Simulation summary

vdW-DF-cx gives Pt3S4 (#166) a mass density of 9.75 g/cm³, an energy relative to competing phases of 63 meV per atom and a total density of states (TDOS) at EF of 0.32 per eV per atom. DFT-r2SCAN gives CaAu2O4 (#88) a mass density of 9.09 g/cm³, an energy relative to competing phases of -215 meV per atom and a cohesion energy of 4.14 eV per atom. r²SCAN+rVV10 gives Rb2Sn2Te3 (#14) a mass density of 4.76 g/cm³, an energy relative to competing phases of 45 meV per atom and a cohesion energy of 3.01 eV per atom. r²SCAN+rVV10 gives O3-NaCrO2 (#166) a mass density of 4.44 g/cm³, an energy relative to competing phases of -151 meV per atom and a cohesion energy of 4.98 eV per atom.